Simulation summary

N2H4* dissociation to 2 NH2* on the Mo(110) surface covered with 4.5 N(CH3)2 per nm², A = 1.12 nm² by harmonic transition-state theory on rev-vdW-DF2 (remark: this method missed its lab check on clean surfaces' barriers; the barrier may be too high, as the path starts above the reactants' lowest state; the layer rearranges into a higher form than its reference, and a lower one may exist; any barrier to entering the layer is left out) -> log10 γ (reaction probability per gas-phase collision with the surface, no blocking by the layer, 300 °C) -5.0
reaction Ru(tmm)(CO)3* → Ru(tmm)(CO)2* + CO* on Ru(10-15) precovered with 11.8 H per nm², 1.69 nm² cell, tmm: trimethylenemethane by harmonic transition-state theory on r2SCAN+rVV10//rev-vdW-DF2 (remark: the same calculation in rev-vdW-DF2 missed its lab check on clean surfaces' barriers; may be too fast, as any rise to the separated fragments isn't counted) -> log10 γ (reaction probability per gas-phase collision with the surface, no blocking by the layer, 300 °C) 0.0
step HCOOH* → COOH* + H* on hfac-precovered Rh(211) (1.7 hfac/nm²), 1.78 nm² cell, hfac: hexafluoroacetylacetonate by harmonic transition-state theory on optB88-vdW//rev-vdW-DF2 (remark: the same calculation in rev-vdW-DF2 missed its lab check on clean surfaces' barriers; the layer has a lower arrangement that the search missed; the search may have missed a lower arrangement of the layer; any barrier to entering the layer is left out; the saddle is mainly another motion than the bond's breaking) -> log10 γ (reaction probability per gas-phase collision with the surface, no blocking by the layer, 300 °C) 0.0
reaction Ir(CH2CHCHCH2)(Cp)* → Ir(CH2CHCCH2)(Cp)* + H* on Ir(111) precovered with 5.6 NH per nm², A = 1.61 nm² by harmonic transition-state theory on rev-vdW-DF2 (remark: this method missed its lab check on clean surfaces' barriers; the layer has a lower arrangement that the search missed; counts from the reactant's rearranged layer; the top may be too high, as its layer is in a higher form than the reactant's; the search may have missed a lower arrangement of the layer; any barrier to entering the layer is left out; may be too fast, as any rise to the separated fragments isn't counted) -> log10 γ (reaction probability per gas-phase collision with the surface, no blocking by the layer, 300 °C) -6.1